{"formula": "stack of α-In2Se3-type In2S3 (fourfold side up), α-In2Se3-type In2S3 (fourfold side down) and α-In2Se3-type In2S3 (fourfold side down) (bottom to top) in AcBbA BcCaB CaAbC stacking", "case": "atomic planes listed from the bottom, A/B/C for anions and a/b/c for cations", "xc": "HSE06 on r²SCAN+rVV10 geometries", "remark": "not checked against measurements", "valence band edge relative to the vacuum level above the top surface (at 0.25 of the distance from Γ to M) [eV]": -7.749, "VBM weight on layer 1 from the bottom [%]": 0.00, "VBM weight on layer 2 from the bottom [%]": 0.00, "VBM weight on layer 3 from the bottom [%]": 100, "energy of the conduction band bottom at the zone centre with the top-side vacuum level set to zero [eV]": -7.586, "proportion of the conduction-band-edge state localised in layer 1 from the bottom [%]": 48}
{"formula": "a bilayer of WSSe (S-W-Se from the bottom) on MoSSe (Se-Mo-S from the bottom) in AbA BaB stacking", "case": "sites lettered from the bottom, anions in capitals, strained to a common lattice", "xc": "rev-vdW-DF2 with spin-orbit coupling", "remark": "not checked against measurements", "Γ-point valence band edge referenced to the upper vacuum level [eV]": -4.812, "VBM weight on layer 1 from the bottom [%]": 44, "VBM weight on layer 2 from the bottom [%]": 56, "E_CBM at wave vector 0.52 × ΓK w.r.t. the vacuum above the top surface [eV]": -3.856, "proportion of the conduction-band-edge state localised in layer 1 from the bottom [%]": 71, "proportion of the conduction-band-edge state localised in layer 2 from the bottom [%]": 29}
{"formula": "5-layer WS2 with AbA CaC AcA CbC BcB stacking", "case": "atomic planes listed from the bottom, A/B/C for anions and a/b/c for cations", "xc": "rev-vdW-DF2 with spin-orbit coupling", "remark": "not checked against measurements", "Γ-point valence band edge referenced to the upper vacuum level [eV]": -5.394, "VBM weight on layer 1 from the bottom [%]": 4, "VBM weight on layer 2 from the bottom [%]": 18, "VBM weight on layer 3 from the bottom [%]": 33, "VBM weight on layer 4 from the bottom [%]": 35, "VBM weight on layer 5 from the bottom [%]": 9}
{"formula": "2L α-In2Se3 (AcBbA/BcCaB, tetrahedral sides inward)", "case": "P = 2 GPa along the layer normal, ABC notation starting at the bottom, uppercase for anion sites", "xc": "rev-vdW-DF2", "remark": "not checked against measurements; a layer's own planes slip at some shifts, so it may keep its form only by symmetry", "Ev vs. top-surface vacuum level [eV]": -6.520, "conduction band edge with respect to the vacuum level above the slab [eV]": -6.052}